Computed values

- tetragonal AgAl7 [P4/mmm, No. 123]: PET-OMat-S (machine-learned potential) Hill shear modulus 17.72 GPa, isotropic Young's modulus in the Voigt–Reuss–Hill (VRH) scheme 49.41 GPa, C11 104.0 GPa, C12 61.99 GPa, C13 65.18 GPa, C33 107.8 GPa
- cubic HfFe4Pd [F-43m, No. 216]: MACE-MPA-0 (machine-learned potential) Hill shear modulus 88.64 GPa, isotropic Young's modulus in the Voigt–Reuss–Hill (VRH) scheme 230.4 GPa, C11 295.3 GPa, C12 139.8 GPa, C44 96.77 GPa, ν_H 0.300